Simulation summary

Q: What does DFT (r2SCAN) give for a substitutional vanadium impurity at the Mn site in B2 MnPd (1 out of 16) (remark: not the ground state)?
A: The largest atomic spin magnetic moment is 4.270 Bohr magnetons.

Q: What does MS1 give for a neutral vanadium-on-In antisite in V₆MnIn (space group Pm3̄, cubic) (pure-element reservoirs, 32-atom supercell) (remark: doubtful: it includes the strain energy of another functional's geometry)?
A: The ΔE_f is -0.9 eV.

Task: estimate the PET-OMAD-S (machine-learned potential) result for a neutral Sr vacancy defect (6-fold site) in Sr₈In₂P (space group P1̄, triclinic) (pure-element reservoirs, 33-atom supercell).
Answer: ΔE_f 1.1 eV

Q: What does hybrid DFT (HSE06) give for WTiO4 (space group Pmc21)?
A: The electronic density of states near the Fermi level (within about 0.4 eV) is 0.233 states/eV per atom.

Q: What does DFT (PBEsol) give for a (10-10) film of V6Au (about 10 Å thick ({541} on the underlying cubic axes), with Mn for the outermost V)?
A: The workfunction is 4.6 eV.

Q: What does DFT (r2SCAN) give for Ti₅Ge₃O (space group P6₃/mcm, hexagonal)?
A: The a is 7.499 angstrom and the cell parameter along the c axis is 5.211 angstrom.

Task: estimate the DFT (r2SCAN) result for Ti substituting for Bi in LaBiAl2O6 (space group R3) (1 in 4).
Answer: total spin magnetic moment of the cell 1 Bohr magnetons and largest atomic spin magnetic moment 0.806 Bohr magnetons

Q: What does hybrid DFT (HSE06) give for a substitutional Sr impurity at the Ca site in CaAg₂Sn (space group Pmmn, orthorhombic) (1 out of 8) (remark: doubtful: it relaxed to a cell whose proportions differ from the given one's by over 8%)?
A: The substitutional energy is 0.0 eV.

Q: What does DFT (r2SCAN) give for IST (space group P3̄m1, trigonal)?
A: The electronic density of states near the Fermi level (within about 0.4 eV) is 0.311 states/eV per atom.

Q: What does r2SCAN+SOC give for the (010) surface of Ta5Mo3 (space group C2/m) (6.4 Å film)?
A: The electronic density of states near the Fermi level (within about 0.2 eV) is 1.054 states/eV per atom.

Q: What does DFT (PBEsol) give for RuCo₆ (space group R3̄m, rhombohedral)?
A: The electronic density of states near the Fermi level (within about 0.4 eV) is 1.264 states/eV per atom, the spin polarisation near the Fermi level is -41.59 % and the largest atomic spin magnetic moment is 1.686 Bohr magnetons.

Q: What does hybrid DFT (HSE06) give for a substitutional In impurity at the Ge site (site 1 of 3) in Ca₂Ir₃NiGe₄ (space group C222, orthorhombic) (1 out of 12)?
A: The substitutional energy is 0.7 eV.

Task: estimate the WC result for Pt (space group Fm-3m).
Answer: electronic density of states near the Fermi level (within about 0.4 eV) 1.542 states/eV per atom

Task: estimate the DFT (PBEsol) result for CuI₃ (space group P1̄, triclinic).
Answer: electronic density of states near the Fermi level (within about 0.4 eV) 0.548 states/eV per atom

Task: estimate the DFT (r2SCAN) result for a slab model of the (100) surface of PdCuGa (≈8 Å thick, Cu → Pt substitution at the outermost Cu sites) (remark: doubtful).
Answer: electronic density of states near the Fermi level (within about 0.2 eV) 0.366 states/eV per atom

Q: What does DFT (LDA) give for the (100) surface of In5N2P2Sb (space group I-4m2) (5.9 Å film)?
A: The workfunction is 4.7 eV.

Q: What does DFT (r2SCAN) give for a substitutional Sb impurity at the Si site in hexagonal pentatitanium trisilicide (1 out of 18)?
A: The a is 7.475 angstrom, the cell parameter along the c axis is 5.129 angstrom, the ⟨d⟩ from the doped site to its 11 NNs is 2.807 angstrom and the relative change in mean atomic volume is 1.250 %.

Task: estimate the SevenNet-l3i5 (machine-learned potential) result for BaCrS₃ (space group P6₃/mmc, hexagonal).
Answer: single-crystal elastic constant C11 66.67 GPa, single-crystal elastic constant C12 35.58 GPa, single-crystal elastic constant C13 24.59 GPa, single-crystal elastic constant C33 66.57 GPa and single-crystal elastic constant C44 -4.30 GPa

Q: What does hybrid DFT (HSE06) give for Te substituting for Sb in Ga5AlP4Sb2 (space group Pmm2) (1 in 8)?
A: The calculated maximum bandgap in the neighbourhood of the Fermi energy is 0.940 eV and the calculated electronic gap between occupied and empty levels is 0.000 eV.

Q: What does hybrid DFT (HSE06) give for Hf substituting for Zr (14-fold site) in Zr6IrTe2 (space group P31m) (1 in 18)?
A: The electronic density of states near the Fermi level (within about 0.4 eV) is 0.486 states/eV per atom.

Q: What does r2SCAN+SOC give for the (101̄0) face of 211 MAX phase Ta₂AlC (thickness t = 8.0 Å) (remark: doubtful: it includes the strain energy of another functional's geometry)?
A: The surface energy σ is 3.1 J/m2.

Task: estimate the HISS result for a substitutional Zn impurity at the Mg site (5-fold site) in Mg₅Si₃ (space group I4/mcm, tetragonal) (1 out of 40) (remark: doubtful: the cells may differ in a second way, such as a distortion that only some of them made, so their differences needn't come from the stated change).
Answer: electronic density of states near the Fermi level (within about 0.4 eV) 0.250 states/eV per atom

Q: What does DFT (r2SCAN) give for a substitutional Cu impurity at the Zn site in Sr₂NiZn₂P₃ (space group P6₃/mmc, hexagonal) (1 out of 12) (remark: doubtful)?
A: The spin polarisation near the Fermi level is -21.48 % and the largest atomic spin magnetic moment is 0.279 Bohr magnetons.

Q: What does r2SCAN+rVV10 give for the (100) surface of MnNiP (space group P4/nmm) (8.4 Å film)?
A: The net magnetization is 1.2 μB/atom.